compound; symmetry; case; theory; remark; result; lab value
layered hexagonal aluminium nitride; P63/mmc, hexagonal; (11-20)-oriented surface, 6.6 Å thin film; PBEsol; -; EA 2.88 eV; AlN (P63mc): electron affinity = 1.9 eV
half-Heusler LuPtBi; F-43m; neutral Lu vacancy, 24-atom cell; PBE; -; density of electronic states g(E) within roughly 0.4 eV on either side of the Fermi level 0.335 states/eV per atom; -
Ge1 Pb1; F-43m, cubic; (110)-oriented surface, 18.2 Å thin film; AM05; -; vacuum work function 4.13 eV; -
MgO (magnesium monoxide); R-3m, rhombohedral; Cl_O, (111)-oriented, in-plane biaxial strain of -2.4%, 1 of 16 sites doped; PBE; -; substitution energy E_sub 8.46 eV; -
Ag1 In2 Na3; Fd-3m, cubic; V_Na^{0}, 24 atoms per supercell, pure elements as reference; r2SCAN; -; defect formation enthalpy ΔHf 0.66 eV; -
Al1 Ga1 N2; P4/mmm, tetragonal; -; PBEsol; -; theoretical min. direct gap 2.212 eV; -
rhombohedral chromic bromide; -; isolated sheet, 2 layers thick; rev-vdW-DF2; -; EA 4.91 eV; -
hexagonal-diamond germanium; P63/mmc, hexagonal; (11-20)-oriented surface, film thickness: 10.0 Å, termination: H; HSE06; -; ionization potential 4.80 eV; -
fct iron platinum; -; (110)-oriented surface, 7.6 Å thin film; PBEsol; -; maximum spin magnetic moment on a single atom 3.080 Bohr magnetons; -
O3 S5 Zr4; Pm, monoclinic; -; r2SCAN+D3(BJ)-ATM; doubtful: the cell and its end members may not have kept one structure; energy of mixing ΔE_mix (reference states: ZrO2 and ZrS2, both in space group Pnma) 101.3 meV atom⁻¹; -
Rh2S3; R-3c; (0001) surface, 10.6 Å film; LAK; doubtful: it includes the strain energy of another functional's geometry; E_surf 0.96 J m⁻²; -
Fe3 Ni1; Cmmm, orthorhombic; (010)-oriented surface, 7.8 Å thin film; optB86b-vdW; -; net magnetization 2.10 μB per atom; -
As3 Ga5 P2; Cm, monoclinic; Si_Ga (site 1 of 5), substituted fraction x = 1/15; PBEsol; doubtful; "M_tot per cell 0.408 Bohr magnetons; maximum spin magnetic moment on a single atom 0.027 Bohr magnetons"; -
Hf1 Si4 Ti1; Amm2, orthorhombic; -; MACE-MPA-0 (machine-learned potential); -; volume per atom 15.2 Å3/atom; -
Li1 Na1 Nb2 O6; R3, rhombohedral; H_i^{0}, 40-site supercell; PBE; doubtful; maximum spin magnetic moment on a single atom 0.421 Bohr magnetons; -
B31 nickel monosilicide; -; (001)-oriented surface, 11.0 Å thin film; r2SCAN+rVV10; -; E_surf 2.32 J m⁻²; -